| compound | space group | case | functional | remark | result |
|---|---|---|---|---|---|
| Cu | Fm-3m | in compression along [110], other stresses relaxed | DFT (r2SCAN) | - | σ<sub>true</sub> (compression positive) at compressive strain ε = 0.8% 1.37 GPa; σ<sub>true</sub> (compression positive) at compressive strain ε = 2% 3.77 GPa; σ<sub>true</sub> (compression positive) at compressive strain ε = 4% 8.88 GPa; σ<sub>true</sub> (compression positive) at compressive strain ε = 6% 15.4 GPa |
| Mo (molybdenum) | Im-3m | in compression along [110], other stresses relaxed | DFT-PBEsol | - | σ<sub>true</sub> (compression positive) at compressive strain ε = 0.8% 2.55 GPa; σ<sub>true</sub> (compression positive) at compressive strain ε = 2% 6.38 GPa; σ<sub>true</sub> (compression positive) at compressive strain ε = 4% 12.6 GPa; σ<sub>true</sub> (compression positive) at compressive strain ε = 6% 19.4 GPa; σ<sub>true</sub> (compression positive) at compressive strain ε = 8% 25.5 GPa; σ<sub>true</sub> (compression positive) at compressive strain ε = 10% 30.6 GPa |
| CoSi<sub>2</sub> (cobalt disilicide) | Fm-3m | fluorite-type structure, in compression along [100], other stresses relaxed | DFT (r2SCAN) | past the first instability in r2SCAN | σ<sub>true</sub> (compression positive) at compressive strain ε = 14% 44.7 GPa; σ<sub>true</sub> (compression positive) at compressive strain ε = 16% 57.1 GPa; σ<sub>true</sub> (compression positive) at compressive strain ε = 18% 72.0 GPa; σ<sub>true</sub> (compression positive) at compressive strain ε = 20% 89.6 GPa; σ<sub>true</sub> (compression positive) at compressive strain ε = 22% 109.4 GPa; σ<sub>true</sub> (compression positive) at compressive strain ε = 24% 131.5 GPa |
| TiN (titanium(III) nitride) | Fm-3m | in compression along [100], other stresses relaxed | RPBE | past the first instability in r2SCAN | σ<sub>true</sub> (compression positive) at compressive strain ε = 26% 474.3 GPa; σ<sub>true</sub> (compression positive) at compressive strain ε = 28% 507.8 GPa; σ<sub>true</sub> (compression positive) at compressive strain ε = 30% 520.3 GPa |
| SiO<sub>2</sub> (silicon(IV) oxide) | P3<sub>1</sub>21 | α-quartz structure, in compression along [0001], other stresses relaxed | RPBE | the structure may change to another form before the highest stress; past the first instability in r2SCAN | σ<sub>true</sub> (compression positive) at compressive strain ε = 23% 14.6 GPa; σ<sub>true</sub> (compression positive) at compressive strain ε = 24% 14.6 GPa; σ<sub>true</sub> (compression positive) at compressive strain ε = 26% 15.0 GPa; σ<sub>true</sub> (compression positive) at compressive strain ε = 28% 15.4 GPa; σ<sub>true</sub> (compression positive) at compressive strain ε = 30% 15.7 GPa |
| Ru | P63/mmc | in compression along [0001], other stresses relaxed | DFT (r2SCAN) | - | σ<sub>true</sub> (compression positive) at compressive strain ε = 0.8% 4.81 GPa; σ<sub>true</sub> (compression positive) at compressive strain ε = 2% 12.5 GPa; σ<sub>true</sub> (compression positive) at compressive strain ε = 4% 26.0 GPa; σ<sub>true</sub> (compression positive) at compressive strain ε = 6% 39.8 GPa; σ<sub>true</sub> (compression positive) at compressive strain ε = 8% 52.3 GPa; σ<sub>true</sub> (compression positive) at compressive strain ε = 10% 63.2 GPa |
| InP (indium monophosphide) | F-43m | in compression along [100], other stresses relaxed | RPBE | - | σ<sub>true</sub> (compression positive) at compressive strain ε = 24% 6.62 GPa; σ<sub>true</sub> (compression positive) at compressive strain ε = 26% 6.63 GPa; σ<sub>true</sub> (compression positive) at compressive strain ε = 28% 6.57 GPa; σ<sub>true</sub> (compression positive) at compressive strain ε = 30% 6.59 GPa |
| MoSi<sub>2</sub> (moly disilicide) | I4/mmm | C11b structure, in compression along [001], other stresses relaxed | DFT (r2SCAN) | past the first instability in r2SCAN | σ<sub>true</sub> (compression positive) at compressive strain ε = 30% 419.2 GPa |